Simulation summary

otherwise passivated Si(001)-(2×1):Cl surface, reaction CH3* + H* → CH4(g) (recombinative desorption) at the two atoms of one dimer (Si-CH3 and Si-H), in-plane supercell area of 2.36 nm²
functional: transition-state theory on rev-vdW-DF2//r²SCAN+rVV10
remark: r2SCAN+rVV10 missed its lab check on barriers; the reference surface relaxed to a lower form
common logarithm of the barrier-crossing rate coefficient in s⁻¹ at 400 °C: -5.5
common logarithm of the barrier-crossing rate coefficient in s⁻¹ at 600 °C: -1.0
common logarithm of the barrier-crossing rate coefficient in s⁻¹ at 800 °C: 1.8
common logarithm of the barrier-crossing rate coefficient in s⁻¹ at 1000 °C: 3.7